DFT results

r²SCAN run on Sn3Pb5La2 (space group Cmmm) finished: density = 9.15 g/cm³, energy above competing phases = 101 meV/atom, cohesive energy = 3.52 eV/atom, states at Fermi level = 0.46 per eV per atom